Computed values

crystal & space group & case & theory & remark & result \\
\hline
tetragonal Ta-Nb-Mo-Rh compound TaNb$_2$Mo$_2$Rh & I4mm, tetragonal & at 12 GPa & PET-OMAD-S (machine-learned potential) & - & volume per atom 15.3 Å3/atom \\
zinc-blende AlP & F$\bar{4}$3m, cubic & biaxially strained by +1% in the (110) plane, cell otherwise fixed & DFT (r2SCAN) & - & mean distance to the closest neighbouring atom 2.382 Å; distance from aluminum to the closest atom in its first coordination shell 2.382 Å; longest Al bond length in the first coordination shell 2.389 Å \\
orthorhombic AlInSbBi & Pmm2, orthorhombic & biaxially strained by -1.6% in the (010) plane & DFT (PBEsol) & without LO-TO splitting & maximum zone-center phonon frequency (no LO-TO splitting) 297 cm⁻¹ \\
NaK3Br4 & Cmmm & - & DFT (PBEsol) & - & orientationally averaged effective hole mass (harmonic average) 1.192 m₀; Voigt–Reuss–Hill shear modulus 8.73 GPa; Hill Young's modulus E$_H$ 22.29 GPa; ω$_{max}$(Γ) of the simulation cell 154.0 cm⁻¹; Poisson's ratio (Hill) 0.276; aggregate compressional wave velocity V$_P$ 3.117 km s⁻¹ \\